compound; symmetry; functional; refractive index at long wavelengths; electronic permittivity; refractive index at 589 nm; birefringence at long wavelengths; birefringence at 589 nm; onset of direct absorption at 1 per μm [eV]
Br2CdS3Sb2; No. 12; r2SCAN+rVV10 shifted to the HSE06 gap; 2.78; 7.71; 3.16; 0.488; 0.759; 2.22
EuHAt; P4/nmm; r2SCAN+rVV10 shifted to the HSE06 gap; 2.21; 4.89; 2.34; 0.024; 0.025; 2.86